Q: What does r2SCAN+rVV10 give for the etch step H(g) → H (on the site's own Si), with the surface's Si-Si (the named bond) parted, which frees SiH2(OH)2 (the first reaction of H• near the Si-Si back bond of (*Si)SiH(OH)2) on Si(111), with one H on each top Si atom (1.15 nm² cell) (remark: this method missed its lab check on barriers; another bond may react more easily; its electronic state is in doubt; semilocal DFT tends to lower or remove radicals' barriers)?
A: The reverse barrier is 1.31 eV.

Task: estimate the r2SCAN+rVV10 result for the etch step (*O)2SiF2 + ClF3(g) → (*O)SiF3 + *OClF2 (ClF3 breaking the Si-O back bond) on α-quartz SiO2(0001) with 9.7 F per nm² (1.44 nm² cell) (remark: this method missed its lab check on barriers; a lower path may exist; other bonds change too).
Answer: reverse barrier 0.60 eV

Q: What does HSE06 give for near-interface regular oxygen atom, a-SiO2 on a-InGaZnO4, model no. 2 (3.4 Å into the amorphous InGaZnO4 from interface 2, total charge +1, reaction: O-H → H on another O, sought towards the channel's middle) (remark: one path at one site in one model; an end point may not be fully relaxed; the products have a lower arrangement; not checked against measurements)?
A: The reverse barrier is 1.02 eV and the reaction energy (final less initial state) is -0.50 eV.

Task: estimate the HISS result for a Ge dangling bond back-bonded to three O atoms near the GeO2/Ge(001) interface (3.7 Å into the amorphous GeO2 from interface 2, total charge 0, reaction: Ge• + NH3 → Ge-NH2 + H) (remark: one path at one site in one model; the bonds that change differ from those named; an end point may not be fully relaxed; the end is hardly a minimum; the products have a lower arrangement; not checked against measurements).
Answer: reverse barrier 0.04 eV

Q: What does HSE06-D3(BJ)//r2SCAN+rVV10 give for the etch step (*Ge)2(*GeBr)GeBr → (*Ge)2GeBr2 + *Ge (Br moving from its neighbour; once the site has reacted with 1 Br2) on unpassivated Ge(100) surface, p(2×2) reconstruction with buckled dimers (1.28 nm² cell) (remark: r2SCAN+rVV10 missed its lab check on barriers; other bonds change too; the product isn't quite the equation's; the saddle covers only part of the step; the saddle may be that of another motion)?
A: The reverse barrier is 0.65 eV.

Q: What does HSE06 give for a Si dangling bond (backed by two Ge and one O) near the interface of HfO2/SiO2 on Si0.75Ge0.25(001) strained to Si (0.4 Å into the Si0.75Ge0.25 from interface 4, the lower (001) face of Si0.75Ge0.25 against SiO2, total charge 0, reaction: among the atoms of Si-H + HCl, a step that breaks Si-H, O-H and Hf-Cl and forms Si-Cl and H-H) (remark: one path at one site in one model; a more direct path may be much lower; the products have a lower arrangement; not checked against measurements)?
A: The reverse barrier is 1.10 eV.

Task: estimate the HSE06-D3(BJ)//r2SCAN+rVV10 result for the etch step COF2(g) → COF (on 1 Ga and 1 O) + F (on 2 Zn) (COF2 breaking its C-F bond) on clean a-InGaZnO4 surface (1.16 nm² cell) (remark: not checked against measurements; a higher saddle may lie on the way; one patch of a glass that a learned potential made; the path starts from an adduct; the saddle covers only a later part of the step; the saddle covers only part of the step).
Answer: reverse barrier 0.71 eV

Q: What does r2SCAN+rVV10 give for the etch step *Mg + *OH + HCl(g) → *Mg-Cl + H2O(g) (HCl turning OH into H2O) on hydroxylated MgO(111), with 13.1 bridging OH per nm² (0.91 nm² cell) (remark: not checked against measurements; a barrierless path may exist; a higher saddle may lie on the way; the saddle covers only a later part of the step; the saddle covers only part of the step; the saddle may be that of another motion)?
A: The reverse barrier (from the adsorbed products) is 0.74 eV.

Task: estimate the HSE06-D3(BJ)//r2SCAN+rVV10 result for the reaction N-AlMe2* + NH3 + NH3 → N-AlMe(NH2)* + CH4 + NH3 (co-reactant's ligand exchange; following N-H* + AlMe3 → N-AlMe2* + CH4; the grafted Al is bonded to one N and two NH2 of the surface) on β-Si3N4(0001) with 6.0 surface NH2 and 6.0 surface NH species per square nanometre (1.50 nm² cell) (remark: r2SCAN+rVV10 missed its lab check on barriers; other bonds change too).
Answer: reverse barrier (from the adsorbed products) 1.80 eV

Task: estimate the r2SCAN result for a regular Al-O bond near the interface of Al2O3 on cation-terminated In0.5Ga0.5As(001) (1.3 Å into the amorphous Al2O3 from interface 1, the upper cation-terminated (001) face of In0.5Ga0.5As against Al2O3, total charge 0, reaction: among the atoms of Al-O + H2, a step that breaks Ga-O, O-Al, O-Al and H-H and forms Ga-H, In-O and O-H) (remark: one path at one site in one model; a more direct path may be much lower; not checked against measurements).
Answer: reverse barrier 0.93 eV

Q: What does r2SCAN give for a near-interface Si dangling bond backed by three Si, SiO2 on Si(001) (0.7 Å into the Si from interface 2, total charge +1, reaction: Si-H + H in a bond of the channel → bare Si + H2) (remark: one path at one site in one model; the same calculation in HSE06 missed its lab check)?
A: The reverse barrier is 0.38 eV.

Q: What does HSE06 give for oxygen vacancy (V_O) close to the interface between amorphous Al2O3 and amorphous InGaZn4O7 (0.7 Å into the amorphous Al2O3 from interface 1, total charge +2, reaction: H in the O vacancy + H on a nearby anion → the vacancy + H2) (remark: one path at one site in one model; the H2 is bound to the site; not checked against measurements)?
A: The reverse barrier is 0.58 eV.